First-principles data

rVV10 gives Se6 Sn1 Ta1 Zr1 (space group No. 156) an average DOS within approximately ±0.2 eV of the Fermi level of 0.323 states/eV per atom, a shear modulus (VRH average) of 21.43 GPa, a VRH Young's modulus of 53.93 GPa, a single-crystal elastic constant C11 of 107.0 GPa, a single-crystal elastic constant C12 of 27.61 GPa and a single-crystal elastic constant C13 of 13.88 GPa.
rSCAN gives Ba1 Ga1 Pt4 (space group No. 216) an average DOS within approximately ±0.2 eV of the Fermi level of 0.281 states/eV per atom.